Computed values

At the r²SCAN level, KPt8Si8 (P422) shows a formation energy per atom of -0.69 eV per atom. According to r²SCAN, MgCdIn2As2Te2 (Pmn21) has a mass density of 5.12 g/cm^3, a decomposition energy ΔE_d (compound minus competing phases) of 31 meV per atom and a cohesive energy E_c of 2.80 eV per atom. At the HSE06 level, Ba24Th7TiS56 (Amm2) shows a theoretical E_g of 2.65 eV. At the HSE06 level, ScSbO4 (I41/a) shows a theoretical minimum vertical gap between the valence and conduction bands of 4.15 eV and a theoretical SOC-corrected band gap of 4.15 eV. At the band alignment in G0W0 (on r²SCAN's bands) level, the (110) zinc blende carborundum surface (atoms: as cut) shows an IP (G0W0) of 6.94 eV and a G0W0 electron affinity of 4.37 eV. In the lab, SiC (3C, F-43m) shows an electron affinity of 3.8 eV. In the lab, SiC (cubic, F-43m) shows an ionisation energy of 7 eV (photoemission threshold). According to r²SCAN+rVV10, In7Cl9 (Pa-3) has a G of 9 GPa and a Young's modulus of 23 GPa. According to r²SCAN+U, LiCuNiMn3O8 (P213) has a largest atom-resolved magnetic moment of 2.76 μB, a saturation magnetization of 0.59 T and an E(lowest non-FM order) − E(FM) of -19 meV per magnetic atom. According to a learned potential, on slabs that it relaxed and DFT didn't, La6CrO12 (R-3) has a weighted surface energy ⟨γ⟩ from the Wulff construction (slabs optimised with an ML potential, not with DFT) of 0.66 J/m^2, a surface area share of the dominant form in the equilibrium morphology (slabs relaxed by ML potential, not DFT) of 48 %, a flatness of the Wulff construction from slabs optimized with a machine-learned interatomic potential and not with DFT of 1, a Wulff shape elongation (MLIP-relaxed slabs, no DFT relaxation) of 1.22 and an ECS sphericity from MLFF-relaxed slabs without DFT relaxation of 0.90.